Calculated properties

Within r²SCAN, the 180° domain wall on (010) in polar orthorhombic (Pca21) HfO2 (with the tetragonal pattern reversed and the polar layers in register, which is locally Pbca, at +1% biaxial strain across the polar axis) (remark: not checked against measurements) is found to have a wall energy of -3.2 mJ/m², a barrier for the whole wall to move one step (with oxygen crossing the cation plane) of 257.1 mJ/m² and a change in polarization across the wall (with oxygen crossing the cation plane) of 141.5 μC/cm².